Mg4Zn3O7 in R-3m by MACE-MPA-0+D3(BJ) (machine-learned potential) → incompressibility 169 GPa
Ag4Al5 in P-1 by EAM (force field) → incompressibility 105 GPa
LiVPtCd in F-43m by HSE06 → incompressibility 138 GPa
CBrN in R3m, in the CIN lattice by rVV10 → incompressibility 4 GPa
Mg3Zn4S5Se2 in R3m by MACE-MPA-0 (machine-learned potential) → incompressibility 57 GPa
NbCo2Al3 in P4/mmm by r2SCAN → incompressibility 179 GPa
BaAl2TiO6 in R-3 by SevenNet-l3i5+D3(BJ) (machine-learned potential) → incompressibility 114 GPa
Ca3ZnO in Pm-3m by AM05 → incompressibility 54 GPa
Cu2Zn2SSe3 in Cmmm by PET-MAD-S 1.6 (machine-learned potential) → incompressibility 90 GPa
La5YSb6 in C2/m by PET-MAD-S 1.6 (machine-learned potential) → incompressibility 49 GPa
Ca4MgSe5 in R-3m by MACE-MPA-0 (machine-learned potential) → incompressibility 52 GPa
IrCu2Al4 in Cmmm by HSE06 → incompressibility 143 GPa
TaNbTe in P4mm by HSE06+D3(BJ) → incompressibility 110 GPa
Ir7Ni in Fm-3m by PET-OMat-S (machine-learned potential) → incompressibility 309 GPa
Ti7As in I4/mmm by PET-MAD-S 1.6 (machine-learned potential) → incompressibility 98 GPa
Zr5Fe in C2/m by SevenNet-l3i5 (machine-learned potential) → incompressibility 89 GPa
MgCu7S5Se3 in P3m1 by SevenNet-0 (machine-learned potential) → incompressibility 73 GPa
PtPdSi in F-43m by PET-OMAD-S (machine-learned potential) → incompressibility 196 GPa
Ir5NiSi6 in C2/m by MACE-MPA-0 (machine-learned potential) → incompressibility 208 GPa
rock salt ZnS by HSE06 → incompressibility 96 GPa [experiment: bulk modulus = 85 GPa (high-pressure phase, extrapolated to zero pressure, diamond-anvil powder XRD)]
Zr4HfVN6 in C2/m by PBEsol → incompressibility 162 GPa
UPdCu4 in F-43m by MACE-MPA-0 (machine-learned potential) → incompressibility 126 GPa
NbB in Pnma by PET-OMat-S (machine-learned potential) → incompressibility 262 GPa
Co3NP in Cmcm by PBEsol → incompressibility 279 GPa